DFT results

According to PET-MAD-S 1.6 (machine-learned potential), Pt3Ag2Cu (P-3m1) (+1% uniaxial strain along [11-20]) has an energy relative to the unstrained cell of 0.978 meV/atom and a uniaxial stress, positive in tension of 1.965 GPa.
According to DFT (r2SCAN), Au2SbAsS4 (P1) ((010) in-plane biaxial strain of -3%, no out-of-plane cell relaxation) has an energy relative to the unstrained cell of 7.994 meV/atom and a mean in-plane stress, positive in tension of -1.712 GPa.
According to DFT-PBEsol, ordered Mg0.75Hg0.25Se (P-43m) (+1.6% equibiaxial strain in (111)) has an energy relative to the unstrained cell of 3.376 meV/atom and a mean in-plane stress, positive in tension of 1.268 GPa.
At the DFT (r2SCAN) level, AgCuGeS2Te (Cm) (-1.5% equibiaxial strain in (010)) shows an energy relative to the unstrained cell of 3.655 meV/atom and a mean in-plane stress, positive in tension of -1.716 GPa.
At the DFT (r2SCAN) level, Al3As2Sb (I-4m2) (+2.25% equibiaxial strain in (110)) shows an energy relative to the unstrained cell of 8.111 meV/atom and a mean in-plane stress, positive in tension of 2.261 GPa.
At the DFT (r2SCAN) level, BSi2P (I-42d) (under uniaxial strain of -1.2% in the [100] direction) shows an energy relative to the unstrained cell of 1.398 meV/atom and a uniaxial stress, positive in tension of -2.409 GPa.
According to DFT-PBEsol, InBa2PO6 (Fm-3m) (+0.75% equibiaxial strain in (001)) has an energy relative to the unstrained cell of 1.179 meV/atom and a mean in-plane stress, positive in tension of 2.032 GPa.
According to DFT-PBEsol, AlN (F-43m) ((001) in-plane biaxial strain of +3%, no out-of-plane cell relaxation) has an energy relative to the unstrained cell of 24.44 meV/atom and a mean in-plane stress, positive in tension of 11.89 GPa.
According to DFT-PBEsol, Mo2YLaN6 (Pm) (under uniaxial strain of +1.2% in the [001] direction) has an energy relative to the unstrained cell of 0.745 meV/atom and a uniaxial stress, positive in tension of 1.249 GPa.
At the DFT (r2SCAN) level, ordered K0.5Na0.5NbO3 (Pm) (-0.75% equibiaxial strain in (001)) shows an energy relative to the unstrained cell of 0.934 meV/atom and a mean in-plane stress, positive in tension of -1.550 GPa.
At the DFT-PBEsol level, ordered Ga0.5Al0.5N (P-4m2) ((001) in-plane biaxial strain of +1.6%, no out-of-plane cell relaxation) shows an energy relative to the unstrained cell of 7.166 meV/atom and a mean in-plane stress, positive in tension of 6.488 GPa.
According to DFT (LDA), galena (PbS) (Fm-3m) ([110], [001] shear strain component = +4.5%) has an energy relative to the unstrained cell of 2.599 meV/atom and a shear stress of 0.820 GPa.
According to DFT-PBEsol, In4HgSb4S (R3m) (under uniaxial strain of +1% in the [1-100] direction) has an energy relative to the unstrained cell of 0.445 meV/atom and a uniaxial stress, positive in tension of 0.469 GPa.
At the rVV10 level, ordered WS0.75Se1.25 (P3m1) ((0001) in-plane biaxial strain of +2.4%, no out-of-plane cell relaxation) shows an energy relative to the unstrained cell of 16.38 meV/atom and a mean in-plane stress, positive in tension of 5.128 GPa.
According to MACE-MPA-0+D3(BJ) (machine-learned potential), TiPbF6 (Fm-3m) (under uniaxial strain of +1.5% in the [001] direction) has an energy relative to the unstrained cell of 1.641 meV/atom and a uniaxial stress, positive in tension of 1.614 GPa.
According to PET-OMAD-S (machine-learned potential), Ag3PO4 (P-3m1) (+1% uniaxial strain along [11-20]) has an energy relative to the unstrained cell of 0.269 meV/atom and a uniaxial stress, positive in tension of 0.619 GPa.
According to PET-OMat-S (machine-learned potential), CuCo2Ti3 (P4/mmm) (-3% equibiaxial strain in (001)) has an energy relative to the unstrained cell of 8.760 meV/atom and a mean in-plane stress, positive in tension of -3.073 GPa.
According to OFR2, AlB2N3 (P-4m2) (+1% biaxial strain in the (001) plane) has an energy relative to the unstrained cell of 2.563 meV/atom and a mean in-plane stress, positive in tension of 5.904 GPa.
According to r²SCAN+rVV10, chalcopyrite CdSnAs2 (I-42d) (-1% biaxial strain in the (100) plane) has an energy relative to the unstrained cell of 1.268 meV/atom and a mean in-plane stress, positive in tension of -0.730 GPa.
According to vdW-DF3-opt1, Sr2CuInO3S (P4/nmm) (+1.6% biaxial strain in the (001) plane) has an energy relative to the unstrained cell of 4.004 meV/atom and a mean in-plane stress, positive in tension of 2.721 GPa.
According to rev-vdW-DF2, Li5PS (P4/mmm) (under uniaxial strain of +0.8% in the [001] direction) has an energy relative to the unstrained cell of 0.168 meV/atom and a uniaxial stress, positive in tension of 0.477 GPa.
At the SCAN level, chalcopyrite CdGeAs2 (under uniaxial strain of -1.5% in the [110] direction) shows an energy relative to the unstrained cell of 1.370 meV/atom and a uniaxial stress, positive in tension of -1.128 GPa.
At the GFN1-xTB (tight binding) level, AlAg8 (I4/mmm) (+3% equibiaxial strain in (110)) shows an energy relative to the unstrained cell of 3.739 meV/atom and a mean in-plane stress, positive in tension of 1.167 GPa.
At the hybrid DFT (HSE06) level, PdSr3As4 (Immm) ((001) in-plane biaxial strain of +2.4%, no out-of-plane cell relaxation) shows an energy relative to the unstrained cell of 11.48 meV/atom and a mean in-plane stress, positive in tension of 2.679 GPa.